Calculated properties

When an In-on-Al substitution in α-sodium aluminum fluoride (1 in 4) is calculated with SOGGA, the calculated widest gap near the Fermi level is 6.000 eV and the calculated gap between filled and empty levels is 6.000 eV.